DFT results

ordered In0.75Ga0.25As [Amm2, no. 38], B_{Ga}, 1 in 4 by PET-OMat-S (machine-learned potential) => energy of substitution 2.0 eV
Sr3Ga2As4 [C2/c] by r²SCAN+D3(BJ) => computed maximum bandgap in the neighbourhood of the Fermi energy 1.099 eV, computed energy of the lowest unoccupied state relative to the highest occupied state 1.099 eV
hafnium zirconium tantalum selenide (HfZrTaSe6) [P3m1, no. 156], Bi_{Ta}, 1 in 4 by rVV10 => DOS within ~0.4 eV of EF 0.240 states/eV per atom
MgZn6Se5Te2 [R3m, no. 160], neutral V_{Se} (site 1 of 5), 42-atom cell, from the pure elements by PET-OMat-S+D3(BJ) (machine-learned potential) => formation energy E_f 3.6 eV